First-principles data

At the r2SCAN meta-GGA level, a V_P^0 center in B6PAs3Sb2 [#156] (simulation box of 48 atoms) shows a total spin moment ms of the cell of 1 Bohr magnetons.
At the MS-B86bl level, a Ti_In center (next to 3 As and 1 P) in Ga2In4PAs5 [#5] (1 out of 12) shows a total spin moment ms of the cell of 0.973 Bohr magnetons and a largest on-site spin moment of 0.808 Bohr magnetons.
At the DFT-LDA level, a neutral Mo vacancy (site 4 of 4) in TiNbMo6 [Amm2] (32-atom cell, from the pure elements) (remark: doubtful: it includes the strain energy of another functional's geometry) shows an E_form of 3.69 eV.
According to r2SCAN meta-GGA, a neutral Pt vacancy (11-fold site) in ScPt5Si [P4/mmm] (28-atom cell) has a maximum host-atom displacement of 0.066 angstrom.
According to DFT (PBEsol), a (100)-oriented surface of Au7Pd2Ca3 [#12] (9.0 Å slab) has a density of states within about 0.2 eV of the Fermi energy of 0.350 states/eV per atom.
According to DFT (PBEsol), Si substituting for Al (site 3 of 3) in Au8Al3 [R-3c] (1 in 12) has a ΔE_sub of 1.45 eV.
In experiments on IrSbAs (phase not stated), the band gap is 0.4 eV (ceramic, thermal gap, approximate, from data up to 800 K, resistivity vs temperature). According to r²SCAN+D3(BJ)-ATM, IrSbAs [P21/c] has a computed band-gap energy of 0.99 eV.
According to r²SCAN+rVV10, the (010) surface of BiVO4 [Pbcn] (5.9 Å film) has a computed smallest valence-to-conduction band gap at the same k-point of 3.119 eV.